Simulation summary

| Compound | Symmetry | Method | max. atomic-sphere spin moment ms [μB] |
|---|---|---|---|
| Ta6Mn5Fe | Immm | r2SCAN meta-GGA | 1.32 |